DFT results

W2PtSi5 (P4/mmm) / PBEsol / formation enthalpy 0.15 eV/atom
ordered TiNCl₀.₅Br₀.₅ (Pmm2, #25) / MACE-MPA-0+D3(BJ) (machine-learned potential) / formation enthalpy -1.64 eV/atom
AlHf₂TaO₈ (I4̄, #82) / PBEsol / formation enthalpy -3.31 eV/atom
TlPbBr₃ (Pm3̄m, #221) / LDA (remark: doubtful: it includes the strain energy of another functional's geometry) / formation enthalpy -0.90 eV/atom
Na3In3P2 (Pmmm) / MACE-MPA-0 (machine-learned potential) / formation enthalpy 0.06 eV/atom
CsHg₄As₃ (P4/mmm, #123) / revPBE / formation enthalpy -0.25 eV/atom
NbZrS₂Te₂ (P6̄m2, #187) / LDA / formation enthalpy -0.93 eV/atom
K₄HgP₂ (R3̄m, #166) / PBE / formation enthalpy -0.38 eV/atom
ScAlSi₂O₇ (C2, #5) / PBE (remark: doubtful: it includes the strain energy of another functional's geometry) / formation enthalpy -2.93 eV/atom
PbSnBi₂ (R3m, #160) / PBE+D3(BJ)+SOC (remark: doubtful: it includes the strain energy of another functional's geometry) / formation enthalpy 0.11 eV/atom
Co3Ag3Sb2 (P4mm) / PBE (remark: doubtful: it includes the strain energy of another functional's geometry) / formation enthalpy 0.19 eV/atom
Sr₄ScNbSe₈ (C2/m, #12) / MACE-MPA-0 (machine-learned potential) / formation enthalpy -1.53 eV/atom
BaSrHf2O6 (P4/mmm) / MACE-MPA-0 (machine-learned potential) / formation enthalpy -3.52 eV/atom
AlGa₂PAs₂ (Imm2, #44) / r2SCAN / formation enthalpy -0.54 eV/atom
CoNiCu (Fmm2, #42) / LDA (remark: doubtful: it includes the strain energy of another functional's geometry) / formation enthalpy 0.19 eV/atom
B₂NP (P6̄m2, #187) / PBE+D3(BJ) / formation enthalpy 0.20 eV/atom
L12 AuAg3 (Pm-3m) / PBE / formation enthalpy -0.05 eV/atom
PdFe₃ (Cmmm, #65) / MACE-MPA-0 (machine-learned potential) / formation enthalpy 0.08 eV/atom
ScGaAlN₃ (Cmmm, #65) / PBE / formation enthalpy -0.93 eV/atom
HfPtSe₄ (P2/m, #10) / LDA (remark: doubtful: it includes the strain energy of another functional's geometry) / formation enthalpy -0.76 eV/atom
Fe₂PtNi (I4/mmm, #139) / PBEsol / formation enthalpy -0.16 eV/atom
B19 WIr (Pmma) / LDA (remark: doubtful: it includes the strain energy of another functional's geometry) / formation enthalpy -0.31 eV/atom
Sr₂PbTiO₆ (I4/m, #87) / LDA (remark: doubtful: it includes the strain energy of another functional's geometry) / formation enthalpy -2.76 eV/atom
Sn3GeO8 (Pmm2) / PBEsol (remark: doubtful: it includes the strain energy of another functional's geometry) / formation enthalpy -1.72 eV/atom